First-principles data

[DD-RSH-CAM] 3C-SiC (F-43m), Na on C's site (remark: this charge state isn't settled): minimum Na–Si interatomic distance in charge state +3 = 2.35 Å, sodium displacement from the lattice site in the +3 charge state = 0.96 Å, minimum Na–Si interatomic distance in charge state +2 = 2.31 Å, sodium displacement from the lattice site in the +2 charge state = 0.93 Å, minimum Na–Si interatomic distance in charge state +1 = 2.34 Å, sodium displacement from the lattice site in the +1 charge state = 0.95 Å
[r2SCAN] diamond cubic Si (Fd-3m), Na on Si's site (remark: this charge state isn't settled): minimum Na–Si interatomic distance in charge state +1 = 2.66 Å, sodium displacement from the lattice site in the +1 charge state = 0.93 Å, minimum Na–Si interatomic distance in charge state -1 = 2.70 Å, sodium displacement from the lattice site in the -1 charge state = 1.12 Å
[DD-RSH-CAM] GeSi3 (No. 115), Na_i, chemically ordered alloy: minimum Na–Si interatomic distance in charge state +1 = 2.53 Å
[HSE06] β-MoSi2 (P6222), interstitial Na: minimum Na–Si interatomic distance in charge state +1 = 2.23 Å, minimum Na–Si interatomic distance in charge state 0 = 2.26 Å